formula	theory	minimum Au-Au distance [Å]
Σ3 (111)[1-10] symmetric tilt grain boundary (coherent twin) in fcc Au	r²SCAN	2.92